{"formula": "CdHgZn2Te4", "sg": "Pm", "case": "+1.2% biaxial strain in the (001) plane", "xc": "r2SCANh", "computed smallest direct gap [eV]": 1.198}
{"formula": "RuSc6S2", "sg": "P-62m, no. 189", "xc": "MACE-MPA-0 (machine-learned potential)", "lowest optical phonon at the zone centre (negative if imaginary) [cm⁻¹]": 68.88}
{"formula": "WHfS4", "sg": "C2/m, no. 12", "xc": "DFT (PBEsol)", "density of states within about 0.2 eV of the Fermi level [states/eV per atom]": 0.506}
{"formula": "Zn2AuPd5Ca8", "sg": "Fmm2, no. 42", "case": "Fmm2-ordered, unlike-pair fraction 50%", "xc": "mBEEF", "density of states within about 0.4 eV of the Fermi level [states/eV per atom]": 0.448}
{"formula": "Hg3Mg3Se5Te", "sg": "P3m1, no. 156", "xc": "DFT (PBEsol)", "energy of formation [eV per atom]": -0.7}
{"formula": "C2H2Cl4", "sg": "P21/c", "xc": "r2SCAN+D3(BJ)", "computed smallest direct gap [eV]": 5.627}
{"formula": "VZnGa", "sg": "P63/mmc", "case": "at 1.5 GPa", "xc": "HSE06 hybrid DFT", "computed band gap [eV]": 0.0}
{"formula": "Zr2SiGeO8", "sg": "I-4m2, no. 119", "xc": "HSE06 hybrid DFT", "energy of formation [eV per atom]": -3.0}
{"formula": "NbNdO4", "sg": "I41/a, no. 88", "xc": "DFT (PBEsol)", "largest spin moment on one atom [μB]": 2.808}
{"formula": "Pb3Pt2", "sg": "P-3m1, no. 164", "case": "using the Pt2In3 cell parameters", "xc": "HSE06 hybrid DFT", "density of states within about 0.2 eV of the Fermi level [states/eV per atom]": 0.321}
{"formula": "Cs4Li3AgTi2Te8", "sg": "C2", "case": "+2% biaxial strain in the (001) plane", "xc": "B3LYP", "computed band gap [eV]": 2.5}
{"formula": "GaInAg2O4", "sg": "P312, no. 149", "xc": "DFT (PBEsol)", "median energy of the optical transitions [eV]": 4.920, "energy relative to the P-3m1 order [meV/atom]": -26.19}